Simulation summary

## Fe2VO5 (space group P2_1/c)
r2SCAN+U results
largest atomic moment: 3.94 μB
magnetisation: 0.00 T
lead of parallel spins over the best other order: -73 meV per magnetic atom

## FeWO3F3 (space group R3)
r²SCAN results
calculated band gap: 2.25 eV

## Ba3(AsO4)2 (space group R-3m)
HSE06 results
energy to give off O2: 5.49 eV per molecule
mass that the first step gives off as O2: 4.6 %

## RuGe2 (space group C2/m)
r2SCAN+DMFT at 600 K with a fixed double counting, paramagnetic results
paramagnet's gap by DMFT: 0.0 eV
mass enhancement by DMFT: 1.10
electronic heat capacity coefficient γ by DMFT, per formula unit: 1.4 mJ/(mol K²)
largest instantaneous local moment along one axis by DMFT: 1.47 μB
paramagnet's largest lasting local moment along one axis by DMFT: 0.00 μB

## La2Mg3N4 (space group P2_1/m)
r²SCAN results
volume: 15.3 Å³/atom

## SnRuTeO7 (space group P2_1/c)
r2SCAN+rVV10 results
energy of formation: -1.32 eV/atom

## LaNbSn2 (space group Cmcm)
r²SCAN results
density: 7.49 g/cm³
energy above competing phases: 269 meV/atom
cohesive energy: 4.56 eV/atom
states at Fermi level: 0.50 per eV per atom

## La5Cr5O14 (space group C2/c)
r2SCAN+U results
volume: 12.2 Å³/atom

## LaThC (space group R3m)
r2SCAN+rVV10 results
density: 8.03 g/cm³
energy above competing phases: 42 meV/atom
cohesive energy: 6.35 eV/atom
states at Fermi level: 0.62 per eV per atom

## LiInS (space group P4/nmm)
r2SCAN+rVV10 results
energy of formation: -0.84 eV/atom

## C14 HfFe2 (space group P63/mmc), (11-22) surface
r²SCAN results
surface energy: 2.57 J/m2

## MnAs (space group Fm-3m)
r²SCAN results
shear modulus: 42 GPa
Young's modulus: 108 GPa